DFT results

Within PBEsol, a (001)-oriented slab of TiSi (roughly 10 Å in thickness, outermost Si sites occupied by V) is found to have a total magnetic moment per atom of 0.13 μ_B/atom.